DFT results

Formula & Symmetry & Case & experiment & Functional & Remark & Result \\
\hline
CaAl$_{2}$HfO$_{6}$ & Imm2, #44 & - & - & WC & - & reciprocal of the direction-averaged inverse hole effective mass 1.249 m0 \\
Li$_{2}$PbMgP$_{2}$O$_{8}$ & P-3, #147 & on the lattice of Li2BaMgP2O8 & - & revPBE+D3(BJ) & doubtful & reciprocal of the direction-averaged inverse hole effective mass 4.555 m0 \\
CaGa4O7 & C2/c & +2% biaxial strain in the (001) plane & - & DFT-PBE & doubtful & reciprocal of the direction-averaged inverse hole effective mass 1.704 m0 \\
Ba2ZrTiO6 & Amm2 & +2% biaxial strain in the (001) plane & - & DFT-PBE & - & reciprocal of the direction-averaged inverse hole effective mass 1.303 m0; elastic strain energy 10.05 meV per atom; avg. in-plane stress (+ = tension) 5.282 GPa \\
ScInO$_{3}$ & R32, #155 & +3% biaxial strain in the (0001) plane & - & DFT-PBE & doubtful & reciprocal of the direction-averaged inverse hole effective mass 2.859 m0 \\
K$_{3}$As$_{5}$O$_{9}$ & P31m, #157 & - & - & DFT (LDA) & doubtful & reciprocal of the direction-averaged inverse hole effective mass 1.952 m0 \\
TaNbAs2O10 & Pm & - & - & DFT-r2SCAN & - & reciprocal of the direction-averaged inverse hole effective mass 1.791 m0 \\
InGaSeTe & P63mc & - & - & r²SCAN+D3(BJ) & - & reciprocal of the direction-averaged inverse hole effective mass 0.243 m0 \\
InGaO$_{3}$ & Cm, #8 & +0.75% shear strain between [010] and [100] & - & DFT-PBE & doubtful & reciprocal of the direction-averaged inverse hole effective mass 2.598 m0 \\
SbNb$_{2}$VO$_{10}$ & Pm, #6 & - & - & DFT-r2SCAN & - & reciprocal of the direction-averaged inverse hole effective mass 2.182 m0 \\
Na2PtO3 & Fddd & -3% biaxial strain in the (001) plane & - & DFT-PBE & - & reciprocal of the direction-averaged inverse hole effective mass 1.950 m0; elastic strain energy 13.98 meV per atom; avg. in-plane stress (+ = tension) -6.468 GPa \\
MgZnF4 & Cmmm & - & - & GLLB-SC & doubtful & reciprocal of the direction-averaged inverse hole effective mass 1.539 m0 \\
BaPbTi$_{2}$O$_{6}$ & Amm2, #38 & -0.8% uniaxial strain along [001] & - & DFT-PBEsol & doubtful & reciprocal of the direction-averaged inverse hole effective mass 0.919 m0 \\
Zr$_{2}$N$_{2}$O & I4/mmm, #139 & - & - & DFT-PBE & doubtful & reciprocal of the direction-averaged inverse hole effective mass 0.756 m0 \\
LiAgH2 & R-3m & - & - & DFT-PBE & - & reciprocal of the direction-averaged inverse hole effective mass 0.139 m0 \\
Ga$_{3}$AlP$_{4}$ & Amm2, #38 & +1% biaxial strain in the (001) plane & - & DFT-PBE & - & reciprocal of the direction-averaged inverse hole effective mass 0.227 m0; elastic strain energy 1.655 meV per atom; avg. in-plane stress (+ = tension) 1.268 GPa \\
Al$_2$GaInO$_6$ & Cm & uniaxial strain ε = -0.5% along [100] & - & DFT-PBE & doubtful & reciprocal of the direction-averaged inverse hole effective mass 4.103 m0 \\
CaAl$_{2}$SnO$_{6}$ & R32, #155 & at 15 GPa & - & vdW-DF-cx & doubtful & reciprocal of the direction-averaged inverse hole effective mass 1.878 m0 \\
8H-zinc monosulfide & - & -0.8% biaxial strain in the (0001) plane & unstrained ZnS (phase not stated): hole mass = 0.59 m_e & DFT (LDA) & - & reciprocal of the direction-averaged inverse hole effective mass 0.413 m0 \\
Mg3STe2 & I-4m2 & - & - & DFT (LDA) & - & reciprocal of the direction-averaged inverse hole effective mass 0.441 m0 \\
GaB$_{5}$N$_{6}$ & P-62m, #189 & -2.4% biaxial strain in the (11-20) plane & - & GFN1-xTB (tight binding) & doubtful: it relaxed to a cell whose proportions differ from the given one's by over 8% & reciprocal of the direction-averaged inverse hole effective mass 1.048 m0; elastic strain energy 10.81 meV per atom; avg. in-plane stress (+ = tension) -7.030 GPa \\
SnZnSi$_{2}$O$_{6}$ & C2/c, #15 & - & - & rSCAN & - & reciprocal of the direction-averaged inverse hole effective mass 3.139 m0 \\
TaNbO$_{5}$ & Pmm2, #25 & -0.5% uniaxial strain along [001] & - & DFT-PBE & - & reciprocal of the direction-averaged inverse hole effective mass 1.878 m0; elastic strain energy 0.300 meV per atom; σ$_{uniaxial}$ (tensile > 0) -1.383 GPa \\
TaNb$_{2}$VO$_{10}$ & Pm, #6 & -1.5% uniaxial strain along [100] & - & PBE+D3(BJ) & doubtful & reciprocal of the direction-averaged inverse hole effective mass 2.360 m0 \\